First-principles data

Formula; Space group; System; Functional; Density of states within about 0.2 eV of the Fermi level [states/eV per atom]
trigonal B1 Ga2 Sb3; P3m1, #156; at 1.5 GPa; DFT-PBEsol; 0.039